{"formula": "Li3PO4", "sg": "No. 62", "case": "+2% (010) biaxial strain", "xc": "r2SCAN+D3(BJ)-ATM", "strain energy [meV per atom]": 2.893, "mean in-plane stress σ∥ (positive = tensile) [GPa]": 2.409}